Calculated properties

compound	space group	functional	result
ordered HgTe0.5Se0.5	No. 115	DFT (PBEsol)	polycrystalline shear modulus in the Voigt-Reuss-Hill approximation 13.28 GPa; VRH Young's modulus 36.34 GPa; frequency of the highest optical mode at Γ in the computed cell 159.1 cm⁻¹; alloy formation enthalpy from the F-43m parent compounds HgTe and HgSe 10.74 meV per atom; ν_VRH 0.369; polycrystalline longitudinal sound velocity 2.834 km/s
LiRbO	No. 129	DFT-LDA	polycrystalline shear modulus in the Voigt-Reuss-Hill approximation 22.42 GPa; VRH Young's modulus 53.25 GPa; elastic stiffness constant C11 97.17 GPa; elastic stiffness constant C12 13.21 GPa; elastic stiffness constant C13 18.35 GPa
half-Heusler PtScSb	-	DFT (PBEsol)	polycrystalline shear modulus in the Voigt-Reuss-Hill approximation 59.10 GPa; VRH Young's modulus 153.3 GPa; elastic stiffness constant C11 190.3 GPa; elastic stiffness constant C12 93.36 GPa; elastic stiffness constant C44 67.47 GPa
ordered GaP0.75As0.25	No. 115	PET-OMAD-S (machine-learned potential)	polycrystalline shear modulus in the Voigt-Reuss-Hill approximation 43.30 GPa; VRH Young's modulus 108.8 GPa; elastic stiffness constant C11 140.4 GPa; elastic stiffness constant C12 27.82 GPa; elastic stiffness constant C13 54.79 GPa; elastic stiffness constant C33 113.5 GPa